Computed values

We ran MACE-MPA-0 (machine-learned potential) on Cu3AgAl4O8 in R-3m, No. 166 and found that its Voigt–Reuss–Hill shear modulus is 72.93 GPa, its aggregate Young's modulus Y (VRH) is 190.5 GPa, its c11 is 277.6 GPa, its c12 is 87.13 GPa, its c13 is 79.70 GPa and its c33 is 458.2 GPa. When a neutral Ni vacancy defect in Rh7Ni in Fm-3m, No. 225 (32 atoms per supercell) is calculated with PBEsol, the DOS within ~0.4 eV of E_F is 1.419 states/eV per atom, the spin polarisation in the vicinity of the Fermi level is -3.50 %, the net spin magnetisation per cell is 7.086 μ_B and the maximum local spin moment is 0.865 μ_B. When the (100) surface of Fr2MoOCl5 in I4mm (7.3 Å film) is calculated with r2SCAN+D3(BJ)-ATM (remark: doubtful: it includes the strain energy of another functional's geometry), the E_surf is 0.1 J m⁻². We ran HSE06 on Au2Cu3 in Immm and found that its calculated electronic band gap is 0.0 eV. When Ti6Co5Ir in Immm is calculated with PBEsol, the unit-cell parameter a is 4.207 angstrom, the unit-cell edge length b is 5.935 angstrom, the c-axis lattice parameter is 12.60 angstrom, the mass per unit volume is 8.169 g/cc, the average nearest-neighbor distance ⟨d_NN⟩ is 2.548 angstrom and the average distance from Ti to its 14 nearest neighbors is 2.744 angstrom. When C replacing P in Y8As4P3S in R-3m, No. 166 (1 of 6 replaced) is calculated with r2SCAN, the unit-cell parameter a is 8.064 angstrom, the c-axis lattice parameter is 19.77 angstrom, the average distance from the impurity site to the 6 nearest atoms is 2.654 angstrom and the relative change in mean atomic volume is -1.629 %. We ran PBEsol on In3GaAl4Sb8 in Pm, No. 6 and found that its calculated max. energy gap near E_F is 0.276 eV and its calculated energy gap between occupied and unoccupied states is 0.276 eV. We ran PET-OMAD-S (machine-learned potential) on alpha-ruthenium(III) iodide in R-3, No. 148 (remark: doubtful: it includes the strain energy of another functional's geometry) and found that its formation energy is -0.2 eV/atom. When RuI3 (phase not stated) is measured, the formation enthalpy is -65.7 kJ/mol (298 K). We ran optB86b-vdW on a (0001)-oriented Pd3Zn2Al2 surface in R-3m, No. 166 (6.8 Å thick film) and found that its DOS within ~0.2 eV of E_F is 0.487 states/eV per atom. We ran HSE06 on Cr replacing W in Rh2WO6 in P42/mnm, No. 136 (1 of 4 replaced) and found that its DOS within ~0.4 eV of E_F is 0.034 states/eV per atom, its net spin magnetisation per cell is 0.000 μ_B and its maximum local spin moment is 2.118 μ_B. When the (10-10) surface of HfTiSi in P-62m (18.0 Å film) is calculated with r2SCAN, the E_surf is 2.5 J m⁻². We ran PBEsol on a (110)-oriented Sr2PtH6 surface in Cmce, No. 64 (7.7 Å thick film) and found that its IP is 3.8 eV.